1. orthorhombic Fe<sub>3</sub>Pd<sub>13</sub> [Amm2], (011) slab: r²SCAN surface energy per unit area 1.72 J m⁻²
2. orthorhombic V<sub>5</sub>B<sub>6</sub> [Cmmm], (131) slab: r²SCAN surface energy per unit area 3.21 J m⁻²
3. Fe6Ga [R-3m], (10-14) surface: r²SCAN surface energy per unit area 2.32 J m⁻²
4. orthorhombic silicon monoselenide [Cmc2<sub>1</sub>], (010) slab: r2SCAN+rVV10 surface energy per unit area 0.14 J m⁻²
5. rhombohedral HgInAsSe [R3m], (10-11) slab: r2SCAN+rVV10 surface energy per unit area 0.59 J m⁻²
6. tetragonal MgPd<sub>4</sub>Au<sub>4</sub> [I4/mmm], (301) slab: r²SCAN surface energy per unit area 1.20 J m⁻²
7. tetragonal TcNi [I4<sub>1</sub>/amd], (001) slab, ISPIN = 1: r²SCAN surface energy per unit area 2.88 J m⁻²
8. tetragonal AgCd<sub>2</sub>AlSe<sub>4</sub> [I-42m], (101) slab: r²SCAN (remark: may be polar) surface energy per unit area 0.55 J m⁻²